Within r2SCAN+rVV10, the (010) face of AgCd₃GdHg₇Se₈Te₄ (P1) is found to have an E_surf of 0.29 J/m2.
The (213̄1) face of CsIXe₃₄ (P6̄m2) was studied in r2SCAN+rVV10, where its E_surf equals 0.08 J/m2.